Calculated properties

| formula | space group | functional | remark | result |
|---|---|---|---|---|
| Mg2La2Sb2C | I4/mmm | PBEsol | without LO-TO splitting | highest optical phonon frequency at Γ 448 cm-1 |
| Ga4AsBi3 | #215 | SCAN | - | density of states within about 0.2 eV of the Fermi energy 0.081 states/eV per atom |